DFT results

When the (001) surface of AuBiAs (P213) (6.6 Å film) is calculated with PBEsol+D3(BJ), the electron affinity is 4.32 eV.
When a slab model of the (100) surface of KNa₂VSe₄ (about 11 Å thick (on the ordered crystal's own axes), with S for the outermost Se) is calculated with DFT-r2SCAN, the electron affinity is 4.42 eV.
We ran DFT-r2SCAN on a (001)-oriented surface of RbSb (P2₁2₁2₁, orthorhombic) (6.4 Å film) and found that its electron affinity is 1.20 eV.
When a slab model of the (110) surface of Ti₃Te₄ (about 7 Å thick) is calculated with TASK, the electron affinity is 4.13 eV.
When a (101̄0)-oriented surface of CsKNaP (P3̄m1, trigonal) (9.0 Å film) is calculated with HSE12s, the electron affinity is 1.52 eV.
When a (010)-oriented surface of In₂B₂PAs₃ (Cm, monoclinic) (5.6 Å film) is calculated with DFT-PBEsol, the electron affinity is 4.93 eV.
We ran DFT-PBEsol on a (010)-oriented surface of Sr₂Ag₂ZrS₅ (C2/m, monoclinic) (7.7 Å film) and found that its electron affinity is 3.60 eV.
We ran GAM on a (010)-oriented surface of Hg₃Zn₂Se₂Te₃ (Cm, monoclinic) (8.7 Å film) and found that its electron affinity is 4.07 eV.
We ran DFT-r2SCAN on a (112̄0)-oriented surface of Al₂PSb (R3m, rhombohedral) (4.1 Å film) and found that its electron affinity is 3.65 eV.
When a (100)-oriented surface of Y₂Sc₂AlN₅ (C2/m, monoclinic) (14.1 Å film) is calculated with DFT-r2SCAN, the electron affinity is 2.75 eV.
When the (100) surface of GaAl4N2P3 (I-4m2) (7.2 Å film) is calculated with DFT-HSE06, the electron affinity is 3.86 eV.
We ran DFT-PBEsol on a (101̄0)-oriented surface of MgCd₂S₃ (P3̄m1, trigonal) (9.8 Å film) and found that its electron affinity is 4.54 eV.
When a (0001)-oriented surface of Pt₂AgTe₃ (P3̄m1, trigonal) (15.5 Å film) is calculated with DFT-HSE06 (remark: doubtful), the electron affinity is 4.65 eV.
We ran HSE12 on a free-standing 2D crystal of ScBr₃ (scandium bromide) (R3̄, rhombohedral) (4 layers) and found that its electron affinity is 3.54 eV.
When a free-standing 2D crystal of CrSeBr (chromium selenide bromide) (P3m1, trigonal) (1 layer) is calculated with HSEsol (remark: doubtful), the electron affinity is 4.00 eV.
We ran rev-vdW-DF2 on a free-standing 2D crystal of ZnB₂C₈N₈ (zinc tetracyanoborate) (P3̄m1, trigonal) (1 layer) and found that its electron affinity is 4.70 eV.
When a free-standing 2D crystal of MgTeMoO₆ (P2₁2₁2, orthorhombic) (2 layers) is calculated with DFT-HSE06, the electron affinity is 4.57 eV.
When a (010)-oriented surface of Cd₃SeTe₂ (Cc, monoclinic) (13.5 Å film) is calculated with HISS, the electron affinity is 3.90 eV.
We ran WC on a (010)-oriented surface of KAuSe (Cmcm, orthorhombic) (8.1 Å film) and found that its electron affinity is 2.35 eV.
When the (001) surface of Ra2PdO3 (Immm) (20.2 Å film) is calculated with rMS-RPBEl, the electron affinity is 1.55 eV.
When a free-standing 2D crystal of Co₃NiO₈ (R3̄m, rhombohedral) (1 layer) is calculated with DFT-r2SCAN, the electron affinity is 7.85 eV.
When a (100)-oriented surface of Cd₂HgS₂Se (Cmc2₁, orthorhombic) (12.6 Å film) is calculated with DFT (LDA), the electron affinity is 4.87 eV.
We ran DFT-PBEsol on a (110)-oriented surface of BaMgH₄ (Cmcm, orthorhombic) (3.9 Å film) and found that its electron affinity is 1.89 eV.
We ran DFT-r2SCAN on a (100)-oriented surface of HgZn₄Te₅ (Imm2, orthorhombic) (4.3 Å film) and found that its electron affinity is 3.25 eV.